Computed values

## ErCoIn5 (space group P4/mmm), Mn dopant on a Co site, 1/4 substitution
DFT (PBEsol) results
remark: doubtful
density of states N(E) averaged over approximately E_F ± 0.4 eV: 1.116 states/eV per atom